Computed values

When interstitial H near the interface of Si3N4 on Si(111) (0.6 Å into the amorphous Si3N4 from interface 1, bonded to 1 N at charge +1, bonded to 1 Si at charge -1) is calculated with DFT-HSE06 (remark: one site in one model; one charge is only metastable; the glass itself may hold the carrier; its depth differs with its charge; this method missed its lab check), the +1/-1 trap level above the silicon valence band edge is 1.84 eV, the CTL (+1/-1) depth below the Si CBM is -0.72 eV, the (+1/-1) charge transition level above the VBM of amorphous Si3N4 is 3.34 eV and the depth of the (+1/-1) defect level below the conduction band edge of amorphous Si3N4 is 1.11 eV.

When a V_Si-3H complex near the Si2N2O/Si(001) interface (at a depth of 3.5 Å in the Si from interface 1) is calculated with TASK (remark: one site in one model; includes a wider rearrangement of the stack; an unsure charge correction; a broken-symmetry spin state; the same calculation in HSE06 missed its lab check), the +1/0 trap level above the silicon valence band edge is 0.78 eV.

We ran DFT-r2SCAN on the N_Si–H complex near the Si(001)/Si4O5N2 interface (at a depth of 7.3 Å in the Si from interface 1) (remark: one site in one model; one charge is only metastable; the passivant doesn't stay bonded at the defect; the same calculation in HSE06 missed its lab check) and found that its +1/0 trap level above the silicon valence band edge is -0.47 eV.

We ran DFT-HSE06 on a silicon dangling bond with three silicon neighbors after oxygen addition, close to the interface of HfSiO4 with Si(001) (0.6 Å deep in Si, interface 2, bottom Si(001)/HfSiO4 interface) (remark: one site in one model; one charge is only metastable; a lower structure may be missing; the passivant also bonds to other atoms; the defect moves or rebonds away from this site; includes a wider rearrangement of the stack; this method missed its lab check) and found that its 0/-1 trap level above the silicon valence band edge is -0.37 eV.

When interstitial H near the interfaces of Hf0.5Zr0.5O2 on an interfacial SiO2 layer on Si(001) (at 2.3 Å from interface 2 into a-Hf0.5Zr0.5O2 (first SiO2/a-Hf0.5Zr0.5O2 interface), q = +1: bonded to 1 O, q = -1: bonded to 2 Hf) is calculated with HISS (remark: one site in one model; includes a wider rearrangement of the stack; not converged with the cell's size; the same calculation in HSE06 missed its lab check), the +1/-1 trap level above the silicon valence band edge is 1.17 eV.

When a single Si vacancy in the near-interface region of Al2O3 on (001)-oriented Si (in Si, 8.6 Å from interface 1 (upper Si(001) face in contact with Al2O3), site coordinated by 4 Si) is calculated with HISS (remark: one site in one model; a nearby site is lower; a lower state of another sort isn't counted; the same calculation in HSE06 missed its lab check), the +1/0 trap level above the silicon valence band edge is 0.52 eV.

When H_i close to the Si(001)–HfO2 boundary (0.1 Å into the amorphous HfO2 from interface 2, the lower (001) face of Si against HfO2, bonded to 1 O at charge +1, bonded to 1 H at charge -1) is calculated with DFT-HSE06 (remark: one site in one model; the defect moves or rebonds away from this site; its depth differs with its charge; this method missed its lab check), the +1/-1 trap level above the silicon valence band edge is 0.99 eV, the CTL (+1/-1) depth below the Si CBM is 0.14 eV, the (+1/-1) charge transition level above the VBM of amorphous HfO2 is 3.85 eV and the depth of the (+1/-1) defect level below the conduction band edge of amorphous HfO2 is 1.70 eV.

When interstitial Si near the interface of SiO2 on Si(001) (model 3) (distance to interface 1 = 1.0 Å, in a-SiO2, CN(O) = 3 at q = +2, CN(H) = 1 and CN(Si) = 3 at q = 0) is calculated with HISS (remark: one site in one model; one charge is only metastable; includes a wider rearrangement of the stack; the defect moves or rebonds away from this site; the same calculation in HSE06 missed its lab check), the +2/0 trap level above the silicon valence band edge is -0.63 eV and the +1/0 trap level above the silicon valence band edge is -1.11 eV.

We ran TASK on an O vacancy near the interface of ZrO2/SiO2 on Si(001) (0.4 Å into the amorphous SiO2 from interface 3, the second interface of SiO2 with ZrO2, at a site bonded to 1 Si + 2 Zr) (remark: one site in one model; one charge is only metastable; the same calculation in HSE06 missed its lab check) and found that its +2/0 trap level above the silicon valence band edge is -0.33 eV.

When interstitial H near the interface of pseudomorphic Ge on Si(001) (d = 4.1 Å into Si from interface 1, 2-fold Si coordination for q = +1, 1-fold for q = -1) is calculated with DFT-HSE06 (remark: one site in one model; one charge is only metastable; its depth differs with its charge; this method missed its lab check), the +1/-1 trap level above the silicon valence band edge is 0.79 eV and the CTL (+1/-1) depth below the Si CBM is 0.34 eV.